Computed values

Compound	System	Theory	Remark	(+1/0) charge transition level above the VBM of monolayer WS2 [eV]
O vacancy near the interface of amorphous HfO2 on one-layer WS2	site in the amorphous HfO2 film, 4.2 Å off interface 1, CN = 3 (Hf)	TASK	one site in one model; one charge is only metastable; the same calculation in HSE06 missed its lab check	2.45